Simulation summary

r²SCAN on r²SCAN+rVV10 geometries gives reacted AlEt3 (split into C4H10AlCl (with Cl from the slab, with no bond to the surface) and C2H5 (on Si)) on Cl-terminated Si0.5Ge0.5(100)-(2×1) (one Cl per dimer atom) (adsorbate coverage of 0.82 per nm²) (remark: one random arrangement of the alloy; other products may be lower) a change in the vacuum energy level from the adsorbate-free to the adsorbate-covered surface of 0.08 eV.
r²SCAN with semicore states gives an O atom (bonded to 2 In and 2 Zn at 1.96 to 2.31 Å) in amorphous In-Ga-Zn oxide (In:Ga:Zn = 2:1:3) (defect-free, quenched sample 7) (remark: such values missed their lab check; a learned potential made the glass) a ¹⁷O NMR quadrupolar coupling parameter C_Q of 1.44 MHz.
HSE06 ΔSCF on r²SCAN+rVV10 geometries predicts that an Al atom (bonded to 2 C and Cl, and to Ge of the surface) of intact adsorbed AlMe2Cl on clean (100) surface of germanium with p(2×2) ordering of buckled dimers (adsorbate coverage of 0.78 per nm²) (remark: its lab check passed, but had no case like this; its calibration, in a metal, may not carry over; at best metastable, as a reacted form is lower) has an E_B(Al 2p3/2) (adsorbate-free surface E_vac = 0, calibrated to one experimental line) of 77.60 eV.
r2SCAN meta-GGA gives H diffusion within the Σ5 symmetric tilt grain boundary with (210) boundary plane and [001] tilt axis in fcc Ag (remark: this method missed its lab check) an excess energy of H on a substitutional site over the most favorable H configuration there of 0.19 eV and an interstitial H energy relative to the most stable H site there of 0.00 eV.
PBEsol + non-self-consistent spin-orbit coupling on rescaled r²SCAN geometries predicts that a free-standing [110] nanowire (d = 0.77 nm) of tetragonal Ru2Al3 (I4/mmm, #139) (15-atom Al9Ru6 repeat unit) has a Fermi-level DOS per atom of 0.496 states/(eV atom).
HSE06 hybrid DFT predicts that interstitial hydrogen near the interfaces of a Hf0.5Zr0.5O2/SiO2 bilayer dielectric on Si(001) (2.1 Å into the amorphous SiO2 from interface 2, the first interface of SiO2 with Hf0.5Zr0.5O2, bonded to 1 O at charge +1, bonded to 1 Hf at charge -1, Fermi level at the VBM of Si, against H2 molecules) (remark: one site in one model; not checked against measurements) has a formation energy for a defect charge of -1 of 0.69 eV.
r2SCAN meta-GGA predicts that heavily Cd-doped InAlP2 (P-4m2) with 3.12% substitution on the In sublattice (3.4×10²⁰ cm⁻³) (non-SOC calculation, ordered alloy host at its undoped r2SCAN lattice constants, periodic neutral impurity array) (remark: not checked against measurements) has a doping-induced shift of the lowest sublevel of the split valence band edge of -0.247 eV, a VBM spectral weight (lowest split component) of 12 %, an energy shift upon doping of the second-lowest component of the split valence band maximum of 0.070 eV and a VBM spectral weight (second split component from the bottom) of 88 %.
r2SCAN meta-GGA gives an O atom (bonded to 2 In and 1 Ga; 2.52 Å from the defect) at an O vacancy (charge +2; the missing O was bonded to 3 In and 1 Ga; nearest metals In at 2.1 Å, In at 2.2 Å, In at 2.6 Å, Ga at 2.6 Å and In at 3.6 Å) in a-In-Ga-O (cation ratio In:Ga = 3:1) (remark: such values missed their lab check; a learned potential made the glass) a ¹⁷O NMR quadrupolar coupling parameter C_Q of 5.96 MHz and a quadrupolar asymmetry parameter η_Q of 0.57.
LAK on r²SCAN geometries predicts that a Zn atom (bonded to 5 O; to 4 O without the defect; 2.60 Å from the defect) at an O vacancy (charge +2; the missing O was bonded to 2 In and 1 Zn; nearest metals Zn at 2.1 Å, In at 2.5 Å, In at 2.5 Å, Zn at 2.6 Å and In at 3.4 Å) in a-In-Zn-O (cation ratio In:Zn = 5:1) (remark: such values missed their lab check; a learned potential made the glass) has a zinc-67 quadrupolar coupling C_Q of -16.3 MHz.
rev-vdW-DF2//r²SCAN+rVV10 gives the reaction Hf(acac)* + F* + Sn(acac)2(g) → Hf(acac)2* + SnF(acac)(g) at a top Hf atom (originally bonded to 6 F; already out on the surface, 6.3 Å from its lattice site) on F-terminated m-HfO2(-111) (18.3 F nm⁻²) (surface: rebuilt, cell area: 1.31 nm²) (remark: not checked against measurements; the surface has many rebuilt forms, and lower ones may exist; the surface is metastable, as it has a lower form) a ΔE_rxn for the ligand-uptake step of -0.86 eV.
HSE06 hybrid DFT predicts that the Ca-F pair (Ca_Ga–F_i) in wurtzite GaN (energetically preferred configuration in each charge state) (remark: not checked against measurements) has a ΔE_form at ε_vol = -1.5% (hydrostatic), q = -1, E_F at VBM of 340 meV, a ΔE_form at ε_vol = +1.5% (hydrostatic), q = -1, E_F at VBM of -333 meV, a formation energy at -2% (001) biaxial strain relative to the unstrained crystal, charge state -1, Fermi level at the valence band maximum of 681 meV, a formation energy at +2% (001) biaxial strain relative to the unstrained crystal, charge state -1, Fermi level at the valence band maximum of -847 meV, a strain-induced shift in formation energy for the lowest-energy defect orientation, uniaxial stress along [100], -1% strain, q = -1, E_F = E_VBM of 67 meV and a strain-induced shift in formation energy for the lowest-energy defect orientation, uniaxial stress along [100], +1% strain, q = -1, E_F = E_VBM of -173 meV.
r²SCAN with semicore states predicts that an O atom (bonded to 3 Ga at 1.81 to 2.00 Å) in a-In-Ga-O (cation ratio In:Ga = 2:1) (quenched structure 6, no defects) (remark: such values missed their lab check; a learned potential made the glass) has a ¹⁷O NMR quadrupolar coupling parameter C_Q of 5.34 MHz.
harmonic transition-state theory on optB88-vdW//rev-vdW-DF2 predicts that SiHCl3* dissociation into SiCl3* and H* on the Si-terminated (112) surface of tetragonal MoSi2 with 14.5 preadsorbed F atoms per nm² (lateral cell area: 1.24 nm²) (remark: the same calculation in rev-vdW-DF2 missed its lab check on clean surfaces' barriers; the layer has a lower arrangement that the search missed; the surface itself rearranges; the layer rearranges into a higher form than its reference, and a lower one may exist; may include a further rebuilding of the surface; may be too fast, as any rise to the separated fragments isn't counted) has a log10 of the reactive uptake coefficient at 300 °C, excluding site blocking by the layer of -13.4.
harmonic transition-state theory on r²SCAN+rVV10//rev-vdW-DF2 predicts that the reaction Rh(MeCp)(chd)* → Rh(chd)* + (MeCp)* on Rh(111) precovered with 10.2 H per nm² (1.57 nm² cell, chd: 1,3-cyclohexadiene) (remark: the same calculation in rev-vdW-DF2 missed its lab check on clean surfaces' barriers; the path may rise further; only an estimate, as no saddle converged; the slab's lower magnetic state isn't used; may be too fast, as any rise to the separated fragments isn't counted) has a log10 k_fwd (s⁻¹) at 200 °C of 6.8, a log10 k_fwd (s⁻¹) at 300 °C of 7.7 and a log10 k_fwd (s⁻¹) at 400 °C of 8.2.
PBEsol at r²SCAN's lattice predicts that the B-H pair (B_C–H_i) in 3C-SiC (F-43m, #216) (3C polytype, charge 0, C2v symmetry, local vibrational mode: the highest of 3, mainly a stretch of B-H) has a harmonic vibrational wavenumber of 2461 cm⁻¹.
PBEsol on HSE06 geometries predicts that the Be-Be pair (Be_Ga–Be_Ga) in monoclinic Ga2O3 (charge -1, spin 1/2, on the Ga site with 4 O at a mean 1.84 Å and the Ga site with 4 O at a mean 1.84 Å, about Cs symmetry, nucleus: Ga with 6 O at 1.94 to 2.06 Å, 3.22 Å from the atom with the most spin) (remark: the isotropic part lacks core polarization) has a ⁶⁹Ga isotropic hyperfine coupling of -4.23 MHz and a ⁶⁹Ga anisotropic hyperfine parameter b (A∥ = a + 2b) of 0.47 MHz.
r²SCAN+rVV10 on rev-vdW-DF2 geometries predicts that an ordered monolayer of the silanetriol C10H7F17O3Si (O-H* + R-Si(OH)3 → O-Si(OH)2R* + H2O, R = 1H,1H,2H,2H-perfluorodecyl) on Si(111), with one OH on each top Si atom (Γ = 3.13 molecules nm⁻², 2/cell) (remark: this kind of calculation missed its lab check; such changes were mostly too negative; the silanes aren't cross-linked) has a work function change upon coating (vacuum level shift, no band bending) of 0.97 eV.
LAK with a full core hole on r²SCAN geometries gives an O atom (neighbours Ga at 1.81 Å (which has 4 O), Ga at 1.91 Å (4 O), Ga at 2.01 Å (6 O); 3.63 Å from the defect) at an O vacancy (charge 0; the missing O was bonded to 3 Ga; nearest metals Ga at 1.4 Å, Ga at 1.8 Å, Ga at 2.2 Å, Ga at 3.4 Å and Ga at 3.4 Å) in a-In-Ga-O (cation ratio In:Ga = 1:5) (remark: such values missed their lab check; a learned potential made the glass) a defect-induced shift of the same atom's O K-edge onset of -0.24 eV and an O K-edge XANES centroid shift (same atom, with defect minus without) of -0.12 eV.
RPBE//rev-vdW-DF2 predicts that CH3CH2I* → C2H5* + I* on EtCp-precovered Ru(0001) (1.9 EtCp/nm²) (lateral cell area: 1.59 nm²) (remark: not checked against measurements) has a reaction energy with each species adsorbed separately of -0.54 eV.
DFT (PBEsol) gives polar o-HfO2 co-doped on the cation sublattice with Sr (6.25%) and Mo (6.25%) (σ = 0, Hf28Sr2Mo2O64 SQS (one configuration), monodomain, direction 1 = longest axis, direction 3 = +P defined from the fluorite structure) (remark: not checked against measurements) an effective thin-film piezoelectric constant d33,f, clamped in plane, along c of -4.92 pm/V.
r2SCAN meta-GGA gives cubic BAs (F-43m, #216) (under uniaxial strain perpendicular to (110), in-plane lattice parameters fixed) a dilatation at 18% applied strain in tension of 18.0 %, a dilatation at 21% applied strain in tension of 21.0 %, a dilatation at 24% applied strain in tension of 24.0 %, a dilatation at 27% applied strain in tension of 27.0 % and a dilatation at 30% applied strain in tension of 30.0 %.
optB88-vdW//rev-vdW-DF2 predicts that the reaction HCOOH* → CHOH* + O* on Mo(321) precovered with 9.0 CO per nm² (1.11 nm² cell) (remark: the same calculation in rev-vdW-DF2 missed its lab check on clean surfaces' barriers; the layer has a lower arrangement that the search missed; the barrier may be too high, as the path starts above the reactants' lowest state; the layer rearranges into a higher form than its reference, and a lower one may exist; the search may have missed a lower arrangement of the layer) has an E_TS(covered) − E_TS(clean), both relative to the gas phase of 0.48 eV.
HSE06 on r²SCAN geometries gives a Zn atom (bonded to 3 O and 1 H; to 5 O without the defect; 1.70 Å from the defect) at interstitial H (charge -1; as H on metal; nearest metals Zn at 1.7 Å, Zn at 1.7 Å, Ga at 2.9 Å, Zn at 3.1 Å and Ga at 3.4 Å) in non-crystalline In–Ga–Zn oxide with [In]:[Ga]:[Zn] = 1:3:6 (remark: such values missed their lab check; a learned potential made the glass; usually not the lowest form at this charge) a zinc-67 quadrupolar coupling C_Q of -22.7 MHz.
PBEsol ΔSCF on r²SCAN+rVV10 geometries predicts that a C atom (bonded to 3 H and C) of intact adsorbed Pt(MeCp)Me3 on am-Al2O3 with a surface F concentration of 7.2 at./nm² (adsorbate coverage of 0.90 per nm²) (remark: not checked against measurements; one small patch, and a learned potential made the glass; the surface is metastable, as it has a lower form) has a core-level C 1s binding-energy shift (relative to C bonded to 3 H and C in gaseous Pt(MeCp)Me3) of 0.11 eV.